Computed values

Q: What does DFT (PBEsol) give for a neutral H_i center in Y2TaNbSi2 (P-4m2, tetragonal) (24-atom supercell, elemental reference states)?
A: The formation energy is -1.08 eV.

Task: estimate the hybrid DFT (HSE06) result for a Cu_Ni center (site 2 of 2) in MgNi2SbO6 (R3, rhombohedral) (1/8 substitution) (remark: doubtful).
Answer: net spin moment of the cell 9 μB and largest spin moment on one atom 1.608 μB

Task: estimate the hybrid DFT (HSE06) result for Sr2GeAs2 (P2_1/c, monoclinic).
Answer: onset of strong absorption (10 per μm) 1.633 eV, reflectance at 589 nm 35.22 %, extinction coefficient at 589 nm 1.112, refractive index at 193 nm 1.523 and extinction coefficient at 193 nm 2.059

Q: What does hybrid DFT (HSE06) give for LaPdGaAl2 (Imm2, orthorhombic)?
A: The density of states within about 0.2 eV of the Fermi level is 0.370 states/eV per atom.

Q: What does hybrid DFT (HSE06) give for the (10-10) ScPd2Ga surface (P6_3/mmc, hexagonal) (film 7.4 angstroms in thickness)?
A: The density of states within about 0.2 eV of the Fermi level is 0.547 states/eV per atom.

Q: What does hybrid DFT (HSE06) give for the (100) Sr2Ni3 surface (Immm, orthorhombic) (film 8.4 angstroms in thickness) (remark: doubtful: it includes the strain energy of another functional's geometry)?
A: The surface energy is 0.81 J/m2.

Task: estimate the DFT (PBEsol) result for Y4PtCu3 (Pmm2, orthorhombic).
Answer: formation energy -0.51 eV/atom

Q: What does BEEF-vdW give for In3Ga3P2Sb3As (P1, triclinic) (remark: doubtful: it includes the strain energy of another functional's geometry)?
A: The energy of mixing from In3Ga3P2Sb4 and In3Ga3P2As4 in the C222 structure is 6.619 meV/atom.

Q: What does r2SCAN+SOC give for the (110) surface of La2AgCu (P4/mmm) (10.5 Å film)?
A: The work function is 2.81 eV.

Task: estimate the hybrid DFT (HSE06) result for the (001) Ni8InSn2 surface (Immm, orthorhombic) (film 10.9 angstroms in thickness) (remark: doubtful: it includes the strain energy of another functional's geometry).
Answer: surface energy 1.86 J/m2

Q: What does hybrid DFT (HSE06) give for WRu5Si4 (P4/mmm, tetragonal)?
A: The formation energy is -0.70 eV/atom.

Task: estimate the HSE12 result for the (110) Ga3PAs2 surface (Cmc2_1, orthorhombic) (film 11.6 angstroms in thickness).
Answer: ionization energy 5.67 eV

Q: What does DFT (r2SCAN) give for InAlPSb (Pmm2)?
A: The computed widest gap near the Fermi level is 0.579 eV and the computed gap between filled and empty levels is 0.579 eV.

Task: estimate the MACE-MPA-0+D3(BJ) (machine-learned potential) result for CaAgP (P-62m).
Answer: highest zone-centre vibration of the computed cell 265.5 cm⁻¹

Q: What does rVV10 give for a sheet of KSnFBr2 (P21/m) (2 layers)?
A: The hole mass (harmonic mean over directions) is 0.922 m_e.

Task: estimate the hybrid DFT (HSE06) result for the (100) BaMgAu2Ga surface (I-4m2, tetragonal) (film 6.6 angstroms in thickness) (remark: doubtful: it includes the strain energy of another functional's geometry).
Answer: surface energy 0.72 J/m2